| formula | theory | theoretical bandgap [eV] |
|---|---|---|
| gamma-Ca$_2$GeO$_4$ | HSE06 | 5.5 |